Computed values

Q: What does harmonic transition-state theory on r2SCAN+rVV10//rev-vdW-DF2 give for decomposition of adsorbed Al(CH3)3 to adsorbed Al(CH3)2 and adsorbed CH3 on Ru(0001) with 13.8 preadsorbed Al atoms per nm² (in-plane cell area 1.02 nm²) (remark: the same calculation in rev-vdW-DF2 missed its lab check on clean surfaces' barriers; an adsorbed state may be short-lived; the surface itself rearranges; may be too fast, as any rise to the separated fragments isn't counted)?
A: The lg(k_fwd/s⁻¹) at 200 °C is 13.0, the lg(k_fwd/s⁻¹) at 300 °C is 13.1 and the lg(k_fwd/s⁻¹) at 400 °C is 13.1.

Task: estimate the harmonic transition-state theory on RPBE//rev-vdW-DF2 result for the reaction Al(CH3)I2* → Al(CH3)I* + I* on Mo(110) (remark: a bond is so stretched that an adsorbate may be little more than its pieces; a pose with a barely broken bond is lower; the path may not begin at the reactant's pose).
Answer: lg(k_fwd/s⁻¹) at 200 °C -15.9, lg(k_fwd/s⁻¹) at 300 °C -10.9 and lg(k_fwd/s⁻¹) at 400 °C -7.3

Task: estimate the harmonic transition-state theory on optB88-vdW//rev-vdW-DF2 result for the reaction CHCHC* → CCHC* + H* on Rh(111) precovered with 7.9 O per nm² (1.01 nm² cell) (remark: the same calculation in rev-vdW-DF2 missed its lab check on clean surfaces' barriers; the layer rearranges into a higher form than its reference, and a lower one may exist; the search may have missed a lower arrangement of the layer).
Answer: lg(k_fwd/s⁻¹) at 200 °C 2.5, lg(k_fwd/s⁻¹) at 300 °C 4.3, lg(k_fwd/s⁻¹) at 400 °C 5.6 and common logarithm of the rate constant of the back reaction in s⁻¹ per site, at 300 °C and unit coverages 10.2